Calculated properties

* amorphous In-Ga-Zn oxide (In:Ga:Zn = 1:1:2), Zn atom (neighbours O at 1.88, 1.89 and 1.95 Å; nearest metal Ga at 2.95 Å; 2.3 Å from the defect) at an O vacancy (charge +2; the missing O was bonded to 1 Ga and 3 Zn; nearest metals Zn at 2.2 Å, Zn at 2.3 Å, Zn at 2.3 Å, Ga at 2.7 Å and Zn at 3.2 Å): r2SCAN (remark: not checked against measurements; a learned potential made the glass; without the cell's charged background, about 0.2 eV higher per unit of positive charge; with the core hole its sign may differ) ΔEB(Zn 1s, initial state) with respect to the pristine-film Zn average 1.02 eV, initial-state ΔBE(Zn 1s) vs. the same atom without the defect 1.17 eV
* amorphous Ga-Zn oxide (Ga:Zn = 1:2), Zn atom (bonded to 4 O; 3.95 Å from the defect) at an O vacancy with one H 3.9 Å away (charge -1; as H on metal; the missing O was bonded to 1 Ga and 3 Zn; the metals nearest to the vacant site are Zn at 1.5 Å, Zn at 1.6 Å, Zn at 1.8 Å, Zn at 2.0 Å and Zn at 3.3 Å): r2SCAN (remark: not checked against measurements; a learned potential made the glass; metals trap two of the electrons, and in HSE06 such forms are almost never as stable as charge +1; without the cell's charged background, about 0.2 eV higher per unit of positive charge; with the core hole its sign may differ) ΔEB(Zn 1s, initial state) with respect to the pristine-film Zn average -0.01 eV, initial-state ΔBE(Zn 1s) vs. the same atom without the defect 0.16 eV